DFT results

- ZrSn2Se3S3 (R3): r²SCAN+D3(BJ) V/N 24.9 Å³/atom
- Mg3ZnPb2S4Se2 (P1), (001) plane strained biaxially by -1.5%: HSE06 calculated energy gap 2.48 eV
- TlLuTe2 (P6_3/mmc): r2SCAN E_form -1.17 eV per atom
- Cr3Si (Pm-3n), +3% biaxial strain in the (001) plane: MACE-MPA-0 (machine-learned potential) E_strain 29.45 meV/atom, avg. in-plane stress (+ = tension) 13.10 GPa
- PtPd15 (P-6m2): EAM (force field) isotropic shear modulus μ (Hill approximation) 51.98 GPa, E_Hill 143.1 GPa, elastic tensor component C11 281.6 GPa, elastic tensor component C12 170.6 GPa, elastic tensor component C13 132.6 GPa, elastic tensor component C33 299.9 GPa
- PtAl5 (P-3m1), fixed NiAl5 cell: PBEsol bulk elastic modulus 139 GPa
- Li2PbGeSe4 (I-42m): GW (G0W0 from HSE06) calculated minimum vertical band gap 2.792 eV
- In2PbC (P63/mmc): LDA wavenumber of the lowest-lying optical phonon at the Brillouin zone centre (negative if imaginary) 27.53 cm⁻¹